CuSbSe in P213, Mn substituting for Cu, 12.5% Mn | DFT-HSE06 | cell spin magnetic moment 2.642 μ_B | max. atomic spin moment m_s 3.518 μ_B
LiVPO5 in Pnma | DFT-PBEsol | max. atomic spin moment m_s 0.967 μ_B
Ga7P4Sb3 in Cm, silicon incorporated on the antimony sublattice (Si_Sb) (site 1 of 3), on 1 of 9 sublattice sites | DFT-PBEsol | substitutional energy 0.15 eV
Li3TaO4 in P2/c, neutral lithium-site vacancy (V_Li) (site 1 of 6), 48-atom supercell, referenced to the pure elements | DFT-PBEsol | defect formation energy 5.02 eV